First-principles data

formula  symmetry  theory  result
KSnSeCl  Pmn2<sub>1</sub>, no. 31  r²SCAN+rVV10  smallest splitting between the lowest and next conduction bands near the conduction band minimum 0.50 eV; minimum splitting between the top two valence bands near the VBM 0.43 eV; energy separation between the CBM and the opposite-spin conduction band edge 0.00 eV; magnitude of the exchange splitting of the valence band edge 0.00 eV; mean effective mass m* of the heavier charge carrier 0.27 m0
FeOCl-type TiNBr  -  r2SCAN meta-GGA  smallest splitting between the lowest and next conduction bands near the conduction band minimum 1.27 eV; minimum splitting between the top two valence bands near the VBM 0.15 eV; energy separation between the CBM and the opposite-spin conduction band edge 0.00 eV; magnitude of the exchange splitting of the valence band edge 0.00 eV; avg. in-plane m<sub>h</sub>* from r2SCAN 0.25 m0
Ba<sub>2</sub>FeTaO<sub>6</sub>  P4/mmm, no. 123  r2SCAN meta-GGA  smallest splitting between the lowest and next conduction bands near the conduction band minimum 0.40 eV; minimum splitting between the top two valence bands near the VBM 0.96 eV
Sr<sub>3</sub>Sc<sub>2</sub>O<sub>5</sub>I<sub>2</sub>  I4/mmm, no. 139  r²SCAN+rVV10  smallest splitting between the lowest and next conduction bands near the conduction band minimum 0.12 eV; minimum splitting between the top two valence bands near the VBM 0.00 eV; energy separation between the CBM and the opposite-spin conduction band edge 0.00 eV; magnitude of the exchange splitting of the valence band edge 0.00 eV; mean effective mass m* of the heavier charge carrier 1.22 m0; ⟨m*⟩(heavier carrier)/⟨m*⟩(lighter carrier) 1.43
CaZrNI3  P21/c  r²SCAN+rVV10  smallest splitting between the lowest and next conduction bands near the conduction band minimum 1.42 eV; minimum splitting between the top two valence bands near the VBM 0.04 eV; energy separation between the CBM and the opposite-spin conduction band edge 0.00 eV; magnitude of the exchange splitting of the valence band edge 0.00 eV; avg. intralayer electron eff. mass 0.31 m0
Tl<sub>2</sub>FeIF<sub>4</sub>  P4/mmm, no. 123  r2SCAN meta-GGA  smallest splitting between the lowest and next conduction bands near the conduction band minimum 0.19 eV; minimum splitting between the top two valence bands near the VBM 0.00 eV
YBi<sub>3</sub>O<sub>2</sub>S<sub>4</sub>  P4mm, no. 99  r²SCAN+rVV10  smallest splitting between the lowest and next conduction bands near the conduction band minimum 0.35 eV; minimum splitting between the top two valence bands near the VBM 0.09 eV; mean effective mass m* of the heavier charge carrier 0.31 m0
Ca2GeAsCl5  P3m1  r²SCAN+rVV10  smallest splitting between the lowest and next conduction bands near the conduction band minimum 2.71 eV; minimum splitting between the top two valence bands near the VBM 0.00 eV; avg. intralayer electron eff. mass 0.10 m0
LaGa<sub>2</sub>I<sub>5</sub>  P2<sub>1</sub>/m, no. 11  r²SCAN+rVV10  smallest splitting between the lowest and next conduction bands near the conduction band minimum 0.07 eV; minimum splitting between the top two valence bands near the VBM 0.01 eV; energy separation between the CBM and the opposite-spin conduction band edge 0.00 eV; magnitude of the exchange splitting of the valence band edge 0.00 eV; average in-plane hole effective mass 0.37 m0
CsBa2Ta3O10  P4/mmm  r2SCAN meta-GGA  smallest splitting between the lowest and next conduction bands near the conduction band minimum 0.70 eV; minimum splitting between the top two valence bands near the VBM 0.00 eV; energy separation between the CBM and the opposite-spin conduction band edge 0.00 eV; magnitude of the exchange splitting of the valence band edge 0.00 eV
LaInI<sub>4</sub>  Amm2, no. 38  r²SCAN+rVV10  smallest splitting between the lowest and next conduction bands near the conduction band minimum 0.06 eV; minimum splitting between the top two valence bands near the VBM 1.35 eV; energy separation between the CBM and the opposite-spin conduction band edge 0.00 eV; magnitude of the exchange splitting of the valence band edge 0.00 eV; average in-plane hole effective mass 0.36 m0
NaCrTe<sub>2</sub>  P-3m1, no. 164  r²SCAN+rVV10  smallest splitting between the lowest and next conduction bands near the conduction band minimum 0.27 eV; minimum splitting between the top two valence bands near the VBM 0.00 eV
TlPb<sub>2</sub>Ta<sub>3</sub>O<sub>10</sub>  Cmcm, no. 63  r2SCAN meta-GGA  smallest splitting between the lowest and next conduction bands near the conduction band minimum 0.00 eV; minimum splitting between the top two valence bands near the VBM 0.78 eV; energy separation between the CBM and the opposite-spin conduction band edge 0.00 eV; magnitude of the exchange splitting of the valence band edge 0.00 eV
Tl3FeI2F4  P4/mmm  r2SCAN meta-GGA  smallest splitting between the lowest and next conduction bands near the conduction band minimum 0.23 eV; minimum splitting between the top two valence bands near the VBM 0.00 eV
Lu2CCl2  P3m1  r²SCAN+rVV10  smallest splitting between the lowest and next conduction bands near the conduction band minimum 2.95 eV; minimum splitting between the top two valence bands near the VBM 0.00 eV; energy separation between the CBM and the opposite-spin conduction band edge 0.00 eV; magnitude of the exchange splitting of the valence band edge 0.00 eV; avg. intralayer electron eff. mass 0.43 m0
GaGeP  P3m1  r2SCAN meta-GGA  smallest splitting between the lowest and next conduction bands near the conduction band minimum 0.47 eV; minimum splitting between the top two valence bands near the VBM 0.00 eV; energy separation between the CBM and the opposite-spin conduction band edge 0.00 eV; magnitude of the exchange splitting of the valence band edge 0.00 eV; mean effective mass m* of the heavier charge carrier 0.46 m0
Dion–Jacobson layered perovskite RbCa<sub>2</sub>Ta<sub>3</sub>O<sub>10</sub>  -  r2SCAN meta-GGA  smallest splitting between the lowest and next conduction bands near the conduction band minimum 0.24 eV; minimum splitting between the top two valence bands near the VBM 0.00 eV; energy separation between the CBM and the opposite-spin conduction band edge 0.00 eV; magnitude of the exchange splitting of the valence band edge 0.00 eV
Si<sub>12</sub>O<sub>23</sub>  P1, no. 1  r2SCAN meta-GGA  smallest splitting between the lowest and next conduction bands near the conduction band minimum 0.65 eV; minimum splitting between the top two valence bands near the VBM 1.29 eV; energy separation between the CBM and the opposite-spin conduction band edge 0.00 eV; magnitude of the exchange splitting of the valence band edge 0.00 eV; mean effective mass m* of the heavier charge carrier 0.88 m0; ⟨m*⟩(heavier carrier)/⟨m*⟩(lighter carrier) 1.11